DFT results

| Formula | Symmetry | Case | Theory | Remark | Result | measured |
|---|---|---|---|---|---|---|
| orthorhombic TaMo3 | Immm | - | HSE06 | - | density of states within about 0.2 eV of the Fermi level 0.366 states/eV per atom; mean Fermi velocity 8.614 10⁵ m/s | - |
| BaPdLi2 | R-3m | - | LDA | - | lowest optical phonon at the zone centre (negative if imaginary) -40.12 cm⁻¹ | - |
| cubic ordered Zn0.75Cd0.25O | Pm-3m | - | LDA | - | density of states within about 0.4 eV of the Fermi level 0.068 states/eV per atom | - |
| La3CuGe3 | Imm2 | -1% biaxial strain in the (001) plane | MACE-MPA-0 (machine-learned potential) | - | lowest optical phonon at the zone centre (negative if imaginary) 45.47 cm⁻¹ | - |
| ZnAu2Al | P4/mmm | - | PBEsol | without LO-TO splitting | highest zone-center phonon frequency 250 cm⁻¹ | - |
| gamma2′-CdAu | - | - | r2SCAN | - | density 13.68 g/cm³; mean distance to the nearest neighbour 2.918 Å; lattice constant a 4.802 Å; lattice constant b 3.134 Å; lattice constant c 4.992 Å; mean distance from the Cd site to its 12 nearest neighbours 2.996 Å | a = 4.76 Å (β', oP4, on the paper's own axes); CdAu (trigonal, P31m): density 14.02 g/cm³ (298 K, X-ray density, X-ray diffraction) |
| orthorhombic ordered RhCd0.5Zn1.5 | Cmmm | - | r2SCAN | - | density of states within about 0.2 eV of the Fermi level 0.317 states/eV per atom | - |
| orthorhombic Zn2ZrO4 | Pbam | - | PBEsol | - | formation energy -2.25 eV per atom | - |